Calculated properties

VMn2Co (space group Fm-3m) / r2SCAN meta-GGA / volume: 12.5 Å³/atom